First-principles data

Formula, System, Theory, Length of the forming In–H bond [Å], In–H Mayer bond order (forming bond)
transition state of the gas-phase ligand exchange SiH3N(CH3)2 + In(CH3)3 → SiH2(CH3)(N(CH3)2) + InH(CH3)2, on the S = 0 spin surface, ωB97X-D3(BJ), 1.91, 0.31